DFT results

With r2SCAN meta-GGA, we obtain for Cr₂Al₉ (#14) a mean distance from the Cr site to its 9 nearest neighbours of 2.637 Å.